HSE06 ΔSCF on r2SCAN+rVV10 geometries predicts that a C atom (in CH3Ga; bonded to 3 H and Ga) of the adsorbed product of the step O-H* + O-GaMe2* → (O)2GaMe* + CH4 (earlier: GaMe3 binds at O-H and loses Me as CH4) on non-crystalline SiO2 carrying 4.1 OH per nm² of surface (surface coverage 0.69 nm⁻²) (remark: not checked against measurements; one small patch, and a learned potential made the glass; the surface is metastable, as it has a lower form; the product may have lower forms) has a core-level C 1s binding-energy shift (relative to C bonded to 3 H and Ga in gaseous GaMe3) of 0.80 eV. PBEsol ΔSCF on r2SCAN+rVV10 geometries gives a C atom (in C6H18HfN3; bonded to 3 H and N; one of 6 alike) of reacted Hf(NMe2)4 (split into C6H18HfN3 (on Hf and O) and C2H7N (with H from the slab, with no bond to the surface)) on hydroxyl-covered monoclinic HfO2(-111) with OH densities of 2.3 nm⁻² (terminal) and 2.3 nm⁻² (bridging) (surface coverage 0.76 nm⁻²) (remark: not checked against measurements; other products may be lower) a core-level C 1s binding-energy shift (relative to C bonded to 3 H and N in gaseous Hf(NMe2)4) of -0.23 eV. PBEsol ΔSCF on r2SCAN+rVV10 geometries gives a C atom (bonded to 2 H and 2 C; C-C 1.52 to 1.53 Å) of intact adsorbed butanal on amorphous Al2O3 with 7.2 OH per nm² (coverage 0.90 per nm²) (remark: not checked against measurements; one small patch, and a learned potential made the glass; the surface is metastable, as it has a lower form) a core-level C 1s binding-energy shift (relative to C bonded to 2 H and 2 C in gaseous butanal, 1.52 and 1.52 Å from its heavy neighbours) of 0.15 eV. r2SCAN ΔSCF on r2SCAN+rVV10 geometries gives a C atom (in C4HF6; bonded to 2 F and C) of reacted hexafluorobutadiene (turned into C4HF6 (with H from the slab, on Ru)) on 1 ML H(fcc)/Ru(0001) (surface coverage 0.99 nm⁻²) (remark: not checked against measurements; other products may be lower) a core-level C 1s binding-energy shift (relative to C bonded to 2 F and C in gaseous C4F6, after adding the adsorbate-free surface's work function) of -2.84 eV, an initial-state part of the C 1s shift (relative to C bonded to 2 F and C in gaseous C4F6, after adding the adsorbate-free surface's work function) of -0.01 eV and a final-state (screening) part of the C 1s shift (relative to C bonded to 2 F and C in gaseous C4F6, after adding the adsorbate-free surface's work function) of -2.83 eV.